We ran HSE06 on r2SCAN geometries on an O atom (bonded to 3 Ga; 3.26 Å from the defect) at interstitial H (charge -1; as H on metal; nearest metals Ga at 1.5 Å, In at 2.3 Å, Ga at 2.3 Å, Ga at 3.5 Å and Ga at 3.5 Å) in non-crystalline In-Ga oxide of metal composition In:Ga = 1:5 (remark: such values missed their lab check; a learned potential made the glass; usually not the lowest form at this charge; includes a lasting rearrangement of the glass) and found that its ¹⁷O NMR quadrupolar coupling parameter C_Q is 5.99 MHz.

We ran PBEsol on the NbOI2-type TiOI2 monolayer (relaxed from a polar start) (remark: not checked against measurements) and found that its periodicity along the metal-oxygen chain axis is 3.770 angstrom and its lattice vector length along the halogen-bridged axis is 7.740 angstrom.

We ran PBEsol ΔSCF on r2SCAN+rVV10 geometries on a C atom (bonded to H and 2 C; one of 2 alike) of intact adsorbed pyridine on (2×2) adatom and rest-atom reconstruction of bare Si(111) (coverage 0.65 per nm²) (remark: the real surface's full reconstruction is left out) and found that its C 1s BE (vs. E_vac of the adsorbate-free surface, one-point calibration to experiment) is 288.94 eV.

When the reaction CH3OH* → CH3O* + H* on Ru(10-15) precovered with 5.9 C2H5 per nm² (1.35 nm² cell) is calculated with optB88-vdW//rev-vdW-DF2 (remark: the same calculation in rev-vdW-DF2 missed its lab check on clean surfaces' barriers; the layer has a lower arrangement that the search missed; the search may have missed a lower arrangement of the layer), the Ea from the adsorbed reactant is 0.60 eV and the ΔEa,app (covered − clean), with gas-phase reference states is 0.67 eV.